DFT results

Formula  Space group  Functional  Figure of merit zT at 900 K and optimal hole doping, with κ<sub>l</sub> scaled from its 300 K value
CsGaP<sub>2</sub>  P2<sub>1</sub>2<sub>1</sub>2<sub>1</sub>, no. 19  derived from AMSET without the carriers' screening of phonons (r2SCAN's bands fitted to HSE06's, with spin-orbit coupling), and from the phonons' Boltzmann equation (r2SCAN)  1.44